Simulation summary

crystal & symmetry & case & method & remark & energy measured from that of the R3 ordering with an unlike-pair fraction of 100% [meV atom⁻¹] \\
\hline
KScIn2Br6 & R3 & R3 order with 80% unlike pairs & DFT-r2SCAN & doubtful: a label or description may not fit the structure that was computed & 1.032 \\
Mg2YAsO6 & R3 & R3 order with 54% unlike pairs & DFT-PBEsol & - & -32.39 \\
Mg2ScWO6 & R3 & R3 order with 12% unlike pairs & DFT-r2SCAN & - & 168.7 \\
NiGaSi2O6 & R3 & R3 order with 50% unlike pairs & MACE-MPA-0 (machine-learned potential) & - & -119.7 \\
ZnAl2SnO6 & R3 & R3 order with 77% unlike pairs & DFT (LDA) & doubtful: it includes the strain energy of another functional's geometry & 5.302 \\
Mg2LaBiO6 & R3 & R3 order with 50% unlike pairs & MACE-MPA-0 (machine-learned potential) & - & 46.04 \\
NaLiTa2O6 & R3 & R3 order with 23% unlike pairs & DFT-r2SCAN & - & 204.7 \\
LiSc2BiO6 & R3 & R3 order with 75% unlike pairs & PBE0 & doubtful: it includes the strain energy of another functional's geometry & -15.74 \\